DFT results

amorphous InGaZnO4 generated with a cooling rate of 270 K/ps, O atom (bonded to 3 Ga at 1.87 to 1.89 Å), non-defective cell, melt-quench realization 5
functional: HSE06 on r²SCAN geometries
remark: such values missed their lab check; a learned potential made the glass
¹⁷O NMR quadrupolar coupling parameter C_Q: 5.20 MHz